monoclinic C<sub>10</sub>H<sub>8</sub>CdCl<sub>2</sub>N<sub>2</sub> (C2/c) | r2SCAN+rVV10 | EFG tensor eigenvalue V<sub>zz</sub> for N: -7.58 ×10²¹ V/m² | N quadrupolar asymmetry parameter η<sub>Q</sub>: 0.16 | N quadrupolar coupling magnitude: 3.75 MHz | highest zero-field quadrupole resonance frequency of the N nuclei: 2.96 MHz | EFG tensor eigenvalue V<sub>zz</sub> for Cd: 7.84 ×10²¹ V/m² | Cd quadrupolar asymmetry parameter η<sub>Q</sub>: 0.42
trigonal BaPbHgCl<sub>6</sub> (P-31c) | r2SCAN+rVV10 | EFG tensor eigenvalue V<sub>zz</sub> for Ba: 1.38 ×10²¹ V/m² | Ba quadrupolar asymmetry parameter η<sub>Q</sub>: 0.00 | Ba quadrupolar coupling magnitude: 7.87 MHz | highest zero-field quadrupole resonance frequency of the Ba nuclei: 3.93 MHz | EFG tensor eigenvalue V<sub>zz</sub> for Pb: 4.40 ×10²¹ V/m² | Pb quadrupolar asymmetry parameter η<sub>Q</sub>: 0.00
orthorhombic BaCa<sub>2</sub>Al<sub>2</sub>Ge<sub>2</sub> (Immm) | r²SCAN | EFG tensor eigenvalue V<sub>zz</sub> for Ba: -6.90 ×10²¹ V/m² | Ba quadrupolar asymmetry parameter η<sub>Q</sub>: 0.21 | Ba quadrupolar coupling magnitude: 39.4 MHz | highest zero-field quadrupole resonance frequency of the Ba nuclei: 19.8 MHz | EFG tensor eigenvalue V<sub>zz</sub> for Ca: -1.02 ×10²¹ V/m² | Ca quadrupolar asymmetry parameter η<sub>Q</sub>: 0.45
Y5AlSi5 (Cmcm) | r²SCAN | EFG tensor eigenvalue V<sub>zz</sub> for Al: -1.92 ×10²¹ V/m² | Al quadrupolar asymmetry parameter η<sub>Q</sub>: 0.03 | Al quadrupolar coupling magnitude: 6.80 MHz | highest zero-field quadrupole resonance frequency of the Al nuclei: 2.04 MHz
BaAl2Si2 (Cmcm) | r²SCAN | EFG tensor eigenvalue V<sub>zz</sub> for Ba: -4.15 ×10²¹ V/m² | Ba quadrupolar asymmetry parameter η<sub>Q</sub>: 0.04 | Ba quadrupolar coupling magnitude: 23.7 MHz | highest zero-field quadrupole resonance frequency of the Ba nuclei: 11.9 MHz | EFG tensor eigenvalue V<sub>zz</sub> for Al: 0.97 ×10²¹ V/m² | Al quadrupolar asymmetry parameter η<sub>Q</sub>: 0.26
NaY(CO3)F2 (Pnma) | r²SCAN | EFG tensor eigenvalue V<sub>zz</sub> for Na: -0.97 ×10²¹ V/m² | Na quadrupolar asymmetry parameter η<sub>Q</sub>: 0.93 | Na quadrupolar coupling magnitude: 2.43 MHz | highest zero-field quadrupole resonance frequency of the Na nuclei: 1.38 MHz | EFG tensor eigenvalue V<sub>zz</sub> for Y: 2.81 ×10²¹ V/m² | Y quadrupolar asymmetry parameter η<sub>Q</sub>: 0.01
CuGaOS (P21/c) | r²SCAN | EFG tensor eigenvalue V<sub>zz</sub> for S: 10.2 ×10²¹ V/m² | S quadrupolar asymmetry parameter η<sub>Q</sub>: 0.27 | S quadrupolar coupling magnitude: 17.2 MHz | highest zero-field quadrupole resonance frequency of the S nuclei: 8.70 MHz
monoclinic Cu<sub>2</sub>ZrSeS<sub>2</sub> (C2/m) | r²SCAN | EFG tensor eigenvalue V<sub>zz</sub> for Zr: -4.18 ×10²¹ V/m² | Zr quadrupolar asymmetry parameter η<sub>Q</sub>: 0.71 | Zr quadrupolar coupling magnitude: 17.8 MHz | highest zero-field quadrupole resonance frequency of the Zr nuclei: 4.94 MHz | EFG tensor eigenvalue V<sub>zz</sub> for Se: -12.2 ×10²¹ V/m² | Se quadrupolar asymmetry parameter η<sub>Q</sub>: 0.70
La6PSe3S2 (C2/m) | r2SCAN+rVV10 | EFG tensor eigenvalue V<sub>zz</sub> for P: 0.30 ×10²¹ V/m² | P quadrupolar asymmetry parameter η<sub>Q</sub>: 0.85 | EFG tensor eigenvalue V<sub>zz</sub> for S: -0.26 ×10²¹ V/m² | S quadrupolar asymmetry parameter η<sub>Q</sub>: 0.77 | S quadrupolar coupling magnitude: 0.434 MHz | highest zero-field quadrupole resonance frequency of the S nuclei: 0.237 MHz
monoclinic Bi<sub>2</sub>ScS<sub>4</sub>Br (C2/m) | r2SCAN+rVV10 | EFG tensor eigenvalue V<sub>zz</sub> for Bi: 17.7 ×10²¹ V/m² | Bi quadrupolar asymmetry parameter η<sub>Q</sub>: 0.75 | Bi quadrupolar coupling magnitude: 181 MHz | highest zero-field quadrupole resonance frequency of the Bi nuclei: 28.7 MHz | EFG tensor eigenvalue V<sub>zz</sub> for Sc: -1.23 ×10²¹ V/m² | Sc quadrupolar asymmetry parameter η<sub>Q</sub>: 0.86
tetragonal Nb<sub>4</sub>VNi<sub>4</sub>P<sub>4</sub> (I4/m) | r²SCAN | EFG tensor eigenvalue V<sub>zz</sub> for Nb: 2.66 ×10²¹ V/m² | Nb quadrupolar asymmetry parameter η<sub>Q</sub>: 0.78 | Nb quadrupolar coupling magnitude: 20.6 MHz | highest zero-field quadrupole resonance frequency of the Nb nuclei: 3.26 MHz | EFG tensor eigenvalue V<sub>zz</sub> for V: -1.90 ×10²¹ V/m² | V quadrupolar asymmetry parameter η<sub>Q</sub>: 0.00
cubic Gd<sub>3</sub>CCl<sub>3</sub> (I4<sub>1</sub>32) | r²SCAN | EFG tensor eigenvalue V<sub>zz</sub> for Gd: 12.2 ×10²¹ V/m² | Gd quadrupolar asymmetry parameter η<sub>Q</sub>: 0.83 | Gd quadrupolar coupling magnitude: 376 MHz | highest zero-field quadrupole resonance frequency of the Gd nuclei: 209 MHz | EFG tensor eigenvalue V<sub>zz</sub> for C: -0.18 ×10²¹ V/m² | C quadrupolar asymmetry parameter η<sub>Q</sub>: 0.57
orthorhombic Cs<sub>2</sub>AgF<sub>4</sub> (Cmce) | r²SCAN | EFG tensor eigenvalue V<sub>zz</sub> for Cs: -1.62 ×10²¹ V/m² | Cs quadrupolar asymmetry parameter η<sub>Q</sub>: 0.00 | Cs quadrupolar coupling magnitude: 0.134 MHz | highest zero-field quadrupole resonance frequency of the Cs nuclei: 0.029 MHz | EFG tensor eigenvalue V<sub>zz</sub> for Ag: -11.3 ×10²¹ V/m² | Ag quadrupolar asymmetry parameter η<sub>Q</sub>: 0.08
rhombohedral V<sub>2</sub>PtN (R-3m) | r²SCAN | EFG tensor eigenvalue V<sub>zz</sub> for V: -0.45 ×10²¹ V/m² | V quadrupolar asymmetry parameter η<sub>Q</sub>: 0.00 | V quadrupolar coupling magnitude: 0.562 MHz | highest zero-field quadrupole resonance frequency of the V nuclei: 0.120 MHz | EFG tensor eigenvalue V<sub>zz</sub> for N: 0.06 ×10²¹ V/m² | N quadrupolar asymmetry parameter η<sub>Q</sub>: 0.00
rhombohedral HgMnI<sub>2</sub> (R-3m) | r2SCAN+U+rVV10 | EFG tensor eigenvalue V<sub>zz</sub> for Mn: -0.25 ×10²¹ V/m² | Mn quadrupolar asymmetry parameter η<sub>Q</sub>: 0.00 | Mn quadrupolar coupling magnitude: 1.97 MHz | highest zero-field quadrupole resonance frequency of the Mn nuclei: 0.591 MHz | EFG tensor eigenvalue V<sub>zz</sub> for I: -0.87 ×10²¹ V/m² | I quadrupolar asymmetry parameter η<sub>Q</sub>: 0.00
ScFeP (P-62m) | r²SCAN | EFG tensor eigenvalue V<sub>zz</sub> for Sc: 0.68 ×10²¹ V/m² | Sc quadrupolar asymmetry parameter η<sub>Q</sub>: 0.69 | Sc quadrupolar coupling magnitude: 3.60 MHz | highest zero-field quadrupole resonance frequency of the Sc nuclei: 0.733 MHz | EFG tensor eigenvalue V<sub>zz</sub> for Fe: -2.98 ×10²¹ V/m² | Fe quadrupolar asymmetry parameter η<sub>Q</sub>: 0.43